[r²SCAN] GaAl3BAs5 (space group R3m), under biaxial strain of -1.5% in the (0001) plane: volume = 20.6 Å³ per atom
[N12-SX] Mg2Hg2Se3Te (space group P3m1): volume = 29.6 Å³ per atom
[PET-OMat-S (machine-learned potential)] YAg3P (space group P4mm): volume = 20.2 Å³ per atom
[PET-MAD-S 1.6+D3(BJ) (machine-learned potential)] LaFClI (space group R3m): volume = 27.5 Å³ per atom